First-principles data

With optB88-vdW//r2SCAN+rVV10, we obtain for the reaction Si3H8 → SiH(SiH3)2* + H* on amorphous HfO₂ film surface with an areal OH density of 6.7/nm² (1.19 nm² supercell) (remark: not checked against measurements; one patch of a glass that a learned potential made) a reaction energy with the products still adsorbed, referenced to the separated reactants of 0.26 eV.
Calculations on the reaction Si2H6 → SiH2(SiH3)* + H* on p(2×2) asymmetric-dimer structure of clean Ge(100) (1.28 nm² supercell) with r2SCAN+rVV10 (remark: not checked against measurements) yield a reaction energy with the products still adsorbed, referenced to the separated reactants of -1.52 eV.
Calculations on the reaction HfCp2Cl2 → Hf(C5H5)Cl2* + C5H5* (with further changes of bonds; HfCp2Cl2 = dichlorobis(cyclopentadienyl)hafnium) on native-oxide model for ruthenium consisting of a disordered RuO₂ layer on Ru(0001) with 3.8 OH per square nanometre (1.57 nm² supercell) with r2SCAN+rVV10 (remark: not checked against measurements; one patch of a glass that a learned potential made; other bonds change too) yield a reaction energy with the products still adsorbed, referenced to the separated reactants of -1.91 eV.
Calculations on the reaction [C4H9S]* + Co(CO)3(NO) → [C4H9S]Co(CO)2(NO)* + CO at a full inhibitor layer of butanethiol (bound by BuSH → C4H9S* + ½ H2; 6.1 per nm²), less one molecule per cell, on bare Cu(111) (1.48 nm² cell) with optB88-vdW//r2SCAN+rVV10 (remark: not checked against measurements) yield a reaction energy with the products still adsorbed, referenced to the separated reactants of 0.96 eV and a ΔE_rxn (separated reactants → separated products) of 0.80 eV.